r2SCAN+rVV10 shifted to the HSE06 gap gives NbLiCs2Se4 (Fddd) a refractive index n_a at 589 nm of 2.39, a n (E ∥ b, λ = 589 nm) of 2.30 and a refractive index at 589 nm for light polarized along c of 2.27.
r2SCAN+rVV10 predicts that PbBaNa2Br6 (R3) has a nearest-neighbour Na–Br distance of 2.88 Å, a nearest-neighbour Pb–Br distance of 3.03 Å and a nearest-neighbour Ba–Br distance of 3.18 Å.
r2SCAN gives MnIrP (Pnma) a logarithmic volume derivative of the magnetic moment of 0.88 and a bulk modulus B of 161 GPa.
r2SCAN predicts that AlNi2Nb2 (Cmmm) has a reflectivity (450 nm) of 57 %, a reflectivity (550 nm) of 57 %, a reflectivity (633 nm) of 57 % and a reflectivity (650 nm) of 57 %.
r2SCAN predicts that Cs2PbTa2O7 (Imm2) has a r2SCAN-calculated gap in the absence of spin-orbit effects of 3.27 eV.
r2SCAN predicts that Bi2Pd5 (C2/m) has a compression modulus of 125 GPa.
r2SCAN gives Pd3NiTiZrHfAs4 (Pm) a formation energy per atom of -0.8 eV/atom.
r2SCAN predicts that V2BaTeO8 (C2/m) has a formation energy per atom of -2.3 eV/atom.
r2SCAN gives Ta2FeGa3 (P63/mmc) a shear modulus μ of 106 GPa, a Young's modulus of elasticity of 266 GPa, a Poisson's ratio σ of 0.25, a ρ of 11.9 g/cm^3, a bulk modulus B of 180 GPa and an A_U of 0.02.
r2SCAN gives Ba2Si5N8 (Pmn21) a Pugh's ratio B/G of 1.60, a P-wave velocity V_P of 8.30 km/s, a transverse speed of sound of 4.85 km/s, an average sound velocity of 5.38 km/s, a T_D of 688 K and a minimal lattice thermal conductivity (k_min) of 1.8 W/m·K.
r2SCAN predicts that AgYBaS3 (Cmcm) has a nearest-neighbour Ag–S distance of 2.50 Å, a nearest-neighbour Y–S distance of 2.79 Å and a nearest-neighbour Ba–S distance of 3.12 Å.
r2SCAN gives Zn2Ag5Sc (Amm2) an unscreened free-carrier plasma energy ħω_p of 4.05 eV, a lowest bulk plasmon energy of 9.20 eV, a plasmonic quality factor −ε_1/ε_2 at 633 nm of 0.58, a solar absorptance of an opaque sample of 32 %, a visible light transmittance of a 10 nm film of 29 % and a spectral extent of optical hyperbolicity of 0.00 eV.
r2SCAN+U+rVV10 shifted to the HSE06 gap gives Co2LaCsBr8 (R-3) an ordinary index n_o at 589 nm (E ⊥ c) of 1.87 and a refractive index at 589 nm for light polarized along c of 1.91.
r2SCAN predicts that In2AuPd2Mg5 (P4/mbm) has a small-sphere absorption in water over the 400–700 nm range of 14 μm²/μm³ and a small-sphere absorption in water over the 700–1350 nm range of 1.6 μm²/μm³.
HSE06 gives NiScGaO4 (Imma) a computed energy band gap of 4.1 eV.
r2SCAN+rVV10 predicts that C12H12Cu2O4S4 (P21/c) has a formation energy per atom of -0.2 eV/atom.